compound, space group, functional, remark, excess enthalpy over a mechanical mixture of C2/m Na2CO3 and C2/m Li2CO3 [meV/atom]
monoclinic lithium sodium carbonate, C2/m, r2SCAN, doubtful: it includes the strain energy of another functional's geometry, 57.49